Computed values

TASK run on C on O's site near the interface of amorphous Al2O3 on amorphous In3GaZn2O8, 5.3 Å into the amorphous In3GaZn2O8 from interface 1 (remark: one site in one model; one charge is only metastable; the glass itself may hold the carrier; includes a wider rearrangement of the stack; the same calculation in HSE06 missed its lab check) finished: transition level above valence band of amorphous In3GaZn2O8 (+5/+4) = -0.16 eV
HSE06 run on interstitial O near the interface of amorphous HfO2 on amorphous In3GaZn2O8, 5.1 Å into the amorphous HfO2 from interface 1, bonded to 3 Hf + 1 O at charge +2, bonded to 3 Hf at charge -2 (remark: one site in one model; a metastable level; the defect moves or rebonds away from this site; this method missed its lab check) finished: transition level above valence band of amorphous In3GaZn2O8 (0/-1) = 1.37 eV, transition level below conduction band of amorphous In3GaZn2O8 (0/-1) = 0.90 eV, transition level above valence band of amorphous HfO2 (0/-1) = 1.81 eV, transition level below conduction band of amorphous HfO2 (0/-1) = 3.74 eV